Rb2Y2PtO6 [C2/m] / DFT-r2SCAN / energy above hull 67 meV/atom / cohesive energy 5.29 eV/atom / density 5.61 g/cm³ / formation energy with spin-orbit coupling -2.345 eV/atom
TlSeS [C2] / r2SCAN+rVV10 / formation energy -0.21 eV per atom